Within PET-OMAD-S (machine-learned potential), NbAlN in P4/nmm is found to have a volume of 13.0 Å³ per atom. Sn4SSeTe2 in Pm was studied in rev-vdW-DF2, where its volume equals 29.8 Å³ per atom.